{"compound": "Mo(110) surface reaction step Al(CH3)2(s) + MoO2Cl2(s) → Al(CH3)2Cl(s) + MoO2Cl(s), with (s) denoting an adsorbed surface species", "method": "rev-vdW-DF2", "remark": "this method missed its lab check; only an estimate, as no saddle converged", "activation energy E_a (reference: reactants adsorbed separately) [eV]": 0.32}
{"compound": "reaction Ru(C6H6)(chd)* + O* → Ru(C6H6)* + cyclo[CH(O)CH2CH2CHCHCH]* on Ru(0001) precovered with 7.5 O per nm²", "system": "1.59 nm² cell, chd: 1,3-cyclohexadiene", "method": "r2SCAN+rVV10//rev-vdW-DF2", "remark": "the same calculation in rev-vdW-DF2 missed its lab check on clean surfaces' barriers; only an estimate, as no saddle converged", "activation energy E_a (reference: reactants adsorbed separately) [eV]": 4.70}
{"compound": "the reaction Rh(C2H4)2(Cp)* + O* → Rh(C2H4)2* + cyclo[CH(O)CHCHCHCH]* on Rh(111)", "method": "rev-vdW-DF2", "remark": "this method missed its lab check; the barrier may be too low, as DFT didn't follow the whole path; a lower minimum lies just before the saddle; only an estimate, as no saddle converged", "activation energy E_a (reference: reactants adsorbed separately) [eV]": 0.63}